Computed values

MgHg2S2Se (P3m1), (11-20) surface, 8.5 Å film / HSE06@PBE / electron affinity: 4.43 eV
rock-salt CaTe, neutral interstitial calcium (Ca_i), cell size N_atoms = 32 / PBE / net spin moment of the cell: 0.001 μB / largest spin moment on one atom: 0.000 μB
MoGeSi (I4mm), (100) surface, 8.2 Å film / PET-OMat-S (machine-learned potential) / surface energy: 2.09 J/m2
IrCu4Al5 (P4/m), neutral aluminum vacancy (VAl) (8-fold site), 30-atom supercell, referenced to the pure elements / PBEsol / formation energy: 0.82 eV
GeSi3 (P2/m), (001) surface, 6.7 Å layer with hydrogen surface passivation / r2SCAN / ionization energy: 4.76 eV
6H-ZnS, (10-10) surface, 7.5 Å thick layer / LDA / surface energy: 1.01 J/m2
Ti3O (P-31c), neutral titanium vacancy (VTi), 48-atom cell, Ti-rich growth conditions / PET-OMAD-S+D3(BJ) (machine-learned potential) / formation energy: 3.07 eV
ZrTi2Si3O12 (P1) / PBEsol (remark: doubtful) / hole mass (harmonic mean over directions): 3.106 m_e
Cu2WS2Se2 (Fmm2) / PET-MAD-S 1.6+D3(BJ) (machine-learned potential) / formation energy: -0.47 eV/atom
TaNbCl8 (C2) / GW (G₀W₀@PBE) / calculated band gap: 2.36 eV
Co3Ag (Pm-3m) / WC / density of states within about 0.4 eV of the Fermi level: 1.143 states/eV per atom / spin polarisation near the Fermi level: -76.83 % / largest spin moment on one atom: 1.798 μB
TiGeSi, thin (010)-oriented layer, roughly 9 angstroms thick, using the ordered phase's crystallographic axes / r2SCAN / work function: 3.76 eV
MoTe2 (P21/m) / r2SCAN / density of states within about 0.4 eV of the Fermi level: 0.325 states/eV per atom
Hg2Zn3S2Te3 (Cm), aluminum-for-zinc substitution (AlZn) (site 1 of 3), sublattice concentration 1/9 / PBEsol / lattice constant a: 7.337 Å / lattice constant b: 4.234 Å / lattice constant c: 17.71 Å / mean distance from the doped site to its 4 nearest neighbours: 2.631 Å / change in volume per atom: 1.121 %
InGaSe2 (P3m1), ultrathin sheet, 1-layer / PBE+D3 (remark: doubtful) / ionization energy: 5.85 eV
Nb2HfO6 (P4_2/mnm), (001) surface, 9.0 Å thick layer / SevenNet-0 (machine-learned potential) / surface energy: 0.98 J/m2